Calculated properties

a vacancy of Se in free-standing monolayer WSe2 (2H) under 2% biaxial compression was studied in r²SCAN+rVV10 (remark: such values missed their lab check), where its acceptor ionization energy (0/−1) equals 1.59 eV, its transition level ε(0/−1) measured down from the CBM equals 0.18 eV and its (0/-1) charge transition level relative to the vacuum level equals -3.68 eV.
An O atom (bonded to 2 Ga and 1 Zn; 1.68 Å from the defect) at interstitial H (charge +1; as a hydroxyl; nearest metals Ga at 2.5 Å, Ga at 2.6 Å, Zn at 2.6 Å, In at 2.7 Å and Ga at 2.9 Å) in a-InGaZnO₄ (low density, 5.24 g/cc) was studied in DFT (r2SCAN) (remark: such values missed their lab check; a learned potential made the glass), where its ¹⁷O C_Q equals 4.66 MHz and its EFG asymmetry parameter η equals 0.34.
Within r²SCAN+rVV10, a free-standing (100) film of 12 cation layers cut from monoclinic (P21/c) HfO2 (bare) (remark: not checked against measurements) is found to have a surface formation energy (mean of both faces) of 2.20 J m-2, an E − E(bulk monoclinic P21/c) of 311.5 meV per cation and a magnitude of the vacuum-level step across the film of 0.00 eV.
Nb₂AlC MAX phase (space group P6₃/mmc) ((101̄0)-oriented single crystal, current direction [1̄21̄0], completely diffuse boundary scattering at the surfaces) was studied in r²SCAN + a Boltzmann size-effect model (remark: not checked against measurements; its bulk resistivity comes from a calculation that missed its lab check), where its thin-film resistivity at 295 K and 5 nm thickness equals 20.3 micro-ohm cm, its thin-film resistivity at 295 K and 10 nm thickness equals 16.5 micro-ohm cm and its thin-film resistivity at 295 K and 20 nm thickness equals 14.2 micro-ohm cm.